Simulation summary

Compound & Space group & Functional & Remark & Volume per atom [Å^3/atom] \\
\hline
intermetallic Au$_{3}$AgZn$_{2}$ & P4/mmm & DFT-HSE06 & doubtful: it relaxed to a cell whose proportions differ from the given one's by over 8% & 16.5 \\